Simulation summary

* trigonal NiCu2 (P-3m1), (0001) surface plane, thickness t = 6.1 Å: WC density of states N(E) averaged over approximately E_F ± 0.2 eV 0.688 states/eV per atom
* Ti2RuNiSb2 (I-42d): HISS computed bandgap energy 0.79 eV